DFT results

Task: estimate the PET-OMat-S+D3(BJ) (machine-learned potential) result for Ge1 Mg1 O4 Zn1 (space group Imma, No. 74).
Answer: G_H 84.57 GPa, modulus of elasticity (Hill average) 215.2 GPa, Poisson's ratio (Voigt–Reuss–Hill average) 0.272, polycrystalline longitudinal sound velocity 7.272 km/s, S-wave velocity of the polycrystalline material 4.068 km/s and θ_D from the mean sound velocity 615.6 K

Task: estimate the LDA result for Pb4SSeTe2 (space group R-3m).
Answer: G_H 32.82 GPa, modulus of elasticity (Hill average) 82.11 GPa, elastic stiffness c11 97.11 GPa, elastic stiffness c12 27.18 GPa and elastic stiffness c13 41.72 GPa

Task: estimate the PET-OMat-S (machine-learned potential) result for Ba2 P1 (space group Pnnm, No. 58).
Answer: G_H 10.47 GPa, modulus of elasticity (Hill average) 27.08 GPa, Poisson's ratio (Voigt–Reuss–Hill average) 0.293, polycrystalline longitudinal sound velocity 3.125 km/s, S-wave velocity of the polycrystalline material 1.690 km/s and θ_D from the mean sound velocity 156.5 K

Q: What does PET-OMAD-S (machine-learned potential) give for La2 Si1 Zn1 (space group Amm2, No. 38)?
A: The G_H is 34.42 GPa, the modulus of elasticity (Hill average) is 85.94 GPa, the Poisson's ratio (Voigt–Reuss–Hill average) is 0.248, the polycrystalline longitudinal sound velocity is 4.125 km/s, the S-wave velocity of the polycrystalline material is 2.387 km/s and the θ_D from the mean sound velocity is 267.9 K.

Q: What does PBEsol give for Pb1 Se1 Sn4 Te4 (space group I4/mmm, No. 139)?
A: The G_H is 28.53 GPa, the modulus of elasticity (Hill average) is 71.39 GPa, the elastic stiffness c11 is 83.98 GPa, the elastic stiffness c12 is 54.40 GPa, the elastic stiffness c13 is 4.45 GPa and the elastic stiffness c33 is 135.9 GPa.

Q: What does PET-OMat-S+D3(BJ) (machine-learned potential) give for Bi1 Sb1 Se3 (space group Pmn2_1, No. 31)?
A: The G_H is 15.74 GPa, the modulus of elasticity (Hill average) is 40.71 GPa, the highest zone-center phonon frequency of the computed cell is 200.7 1/cm, the excess enthalpy over a mechanical mixture of Pnma Sb2Se3 and Pnma Bi2Se3 is 5.596 meV atom⁻¹ and the Poisson's ratio (Voigt–Reuss–Hill average) is 0.293.

Task: estimate the PET-OMAD-S (machine-learned potential) result for CdGa3 (space group P4/mmm).
Answer: G_H 4.36 GPa, modulus of elasticity (Hill average) 12.72 GPa, Poisson's ratio (Voigt–Reuss–Hill average) 0.458, polycrystalline longitudinal sound velocity 2.829 km/s, S-wave velocity of the polycrystalline material 0.788 km/s and θ_D from the mean sound velocity 100.3 K

Task: estimate the rVV10 result for Mn2 S6 Sn1 (space group P-3m1, No. 164).
Answer: G_H 23.10 GPa, modulus of elasticity (Hill average) 57.85 GPa, elastic stiffness c11 131.6 GPa, elastic stiffness c12 31.64 GPa, elastic stiffness c13 16.60 GPa and elastic stiffness c33 34.08 GPa

Q: What does MACE-MPA-0 (machine-learned potential) give for ordered Cs1.5Rb0.5AuSb (space group Pm, No. 6)?
A: The G_H is 4.38 GPa, the modulus of elasticity (Hill average) is 11.89 GPa, the Poisson's ratio (Voigt–Reuss–Hill average) is 0.356, the polycrystalline longitudinal sound velocity is 1.884 km/s, the S-wave velocity of the polycrystalline material is 0.892 km/s and the θ_D from the mean sound velocity is 85.79 K.

Task: estimate the r2SCAN result for KY2FeO6 (space group R-3).
Answer: G_H 42.53 GPa, modulus of elasticity (Hill average) 106.5 GPa, elastic stiffness c11 180.1 GPa, elastic stiffness c12 68.84 GPa, elastic stiffness c13 10.77 GPa and elastic stiffness c33 129.8 GPa

Q: What does MACE-MPA-0+D3(BJ) (machine-learned potential) give for Zr2TaNb5Se12 (space group P1)?
A: The G_H is 25.06 GPa, the modulus of elasticity (Hill average) is 64.61 GPa, the Poisson's ratio (Voigt–Reuss–Hill average) is 0.289, the polycrystalline longitudinal sound velocity is 3.634 km/s, the S-wave velocity of the polycrystalline material is 1.979 km/s and the θ_D from the mean sound velocity is 231.0 K.

Task: estimate the EAM (force field) result for Au5 Ta1 (space group P-62m, No. 189).
Answer: G_H 20.63 GPa, modulus of elasticity (Hill average) 59.17 GPa, elastic stiffness c11 179.3 GPa, elastic stiffness c12 149.0 GPa, elastic stiffness c13 118.4 GPa and elastic stiffness c33 222.8 GPa

Q: What does PBEsol give for Na2 Ni1 O2 (space group P-3m1, No. 164)?
A: The G_H is 9.85 GPa, the modulus of elasticity (Hill average) is 27.32 GPa, the elastic stiffness c11 is 97.66 GPa, the elastic stiffness c12 is 61.02 GPa, the elastic stiffness c13 is 7.80 GPa and the elastic stiffness c33 is 52.95 GPa.

Q: What does PBEsol give for Cs2 Hg3 S8 Ti2 (space group P-1, No. 2)?
A: The G_H is 8.27 GPa, the modulus of elasticity (Hill average) is 21.30 GPa, the Poisson's ratio (Voigt–Reuss–Hill average) is 0.287, the polycrystalline longitudinal sound velocity is 2.369 km/s and the S-wave velocity of the polycrystalline material is 1.295 km/s.

Task: estimate the SevenNet-l3i5 (machine-learned potential) result for Al1 Ba1 Ca1 Pt1 (space group R3m, No. 160).
Answer: G_H 4.16 GPa, modulus of elasticity (Hill average) 10.70 GPa, elastic stiffness c11 38.34 GPa, elastic stiffness c12 17.22 GPa, elastic stiffness c13 -0.55 GPa and elastic stiffness c33 4.95 GPa

Task: estimate the PBEsol result for In3GaAsSb3 (space group R3m).
Answer: G_H 23.15 GPa, modulus of elasticity (Hill average) 59.65 GPa, elastic stiffness c11 80.82 GPa, elastic stiffness c12 31.54 GPa, elastic stiffness c13 27.10 GPa and elastic stiffness c33 89.77 GPa

Q: What does PET-OMat-S (machine-learned potential) give for Ga3 Ni1 Sc3 Si2 (space group P-62m, No. 189)?
A: The G_H is 55.52 GPa, the modulus of elasticity (Hill average) is 139.6 GPa, the elastic stiffness c11 is 150.6 GPa, the elastic stiffness c12 is 64.72 GPa, the elastic stiffness c13 is 65.61 GPa and the elastic stiffness c33 is 170.8 GPa.

Q: What does SevenNet-0+D3(BJ) (machine-learned potential) give for PbCd3Se3S (space group Cm)?
A: The G_H is 7.11 GPa, the modulus of elasticity (Hill average) is 20.11 GPa, the highest zone-center phonon frequency of the computed cell is 253.1 1/cm, the excess enthalpy over a mechanical mixture of I-42m PbCd3Se4 and I-42m PbCd3S4 is -1.808 meV atom⁻¹, the Poisson's ratio (Voigt–Reuss–Hill average) is 0.414 and the polycrystalline longitudinal sound velocity is 2.929 km/s.

Task: estimate the MACE-MPA-0 (machine-learned potential) result for LaZn2Ga3 (space group P6/mmm).
Answer: G_H 26.65 GPa, modulus of elasticity (Hill average) 70.58 GPa, elastic stiffness c11 94.77 GPa, elastic stiffness c12 46.08 GPa, elastic stiffness c13 49.29 GPa and elastic stiffness c33 130.1 GPa

Task: estimate the PET-MAD-S 1.6 (machine-learned potential) result for Hf2Zr2GeSi (space group C2).
Answer: G_H 77.84 GPa, modulus of elasticity (Hill average) 190.4 GPa, highest zone-center phonon frequency of the computed cell 309.1 1/cm, excess enthalpy over a mechanical mixture of I422 Hf4GeSi and I422 Zr4GeSi 4.298 meV atom⁻¹, Poisson's ratio (Voigt–Reuss–Hill average) 0.223 and polycrystalline longitudinal sound velocity 4.883 km/s

Q: What does PET-OMat-S (machine-learned potential) give for Si1 Ta1 Ti1 (space group Fmmm, No. 69)?
A: The G_H is 99.44 GPa, the modulus of elasticity (Hill average) is 250.1 GPa, the Poisson's ratio (Voigt–Reuss–Hill average) is 0.258, the polycrystalline longitudinal sound velocity is 5.838 km/s, the S-wave velocity of the polycrystalline material is 3.336 km/s and the θ_D from the mean sound velocity is 438.8 K.

Task: estimate the MACE-MPA-0+D3(BJ) (machine-learned potential) result for ordered GaAlTe1.5S1.5 (space group Cm, No. 8).
Answer: G_H 17.37 GPa, modulus of elasticity (Hill average) 44.37 GPa, highest zone-center phonon frequency of the computed cell 349.1 1/cm, excess enthalpy over a mechanical mixture of Cmc21 GaAlS3 and Cmc21 GaAlTe3 44.92 meV atom⁻¹ and Poisson's ratio (Voigt–Reuss–Hill average) 0.277

Q: What does PET-OMat-S (machine-learned potential) give for In1 Mg4 Pd1 (space group I422, No. 97)?
A: The G_H is 12.23 GPa, the modulus of elasticity (Hill average) is 34.04 GPa, the elastic stiffness c11 is 61.78 GPa, the elastic stiffness c12 is 59.84 GPa, the elastic stiffness c13 is 29.37 GPa and the elastic stiffness c33 is 111.8 GPa.

Task: estimate the GFN1-xTB (tight binding) result for Ga3BP4 (space group Pmm2).
Answer: G_H 44.09 GPa, modulus of elasticity (Hill average) 111.9 GPa, Poisson's ratio (Voigt–Reuss–Hill average) 0.269, theoretical Vickers hardness (H_v, empirical model) 6.657 GPa, polycrystalline longitudinal sound velocity 6.210 km/s and S-wave velocity of the polycrystalline material 3.490 km/s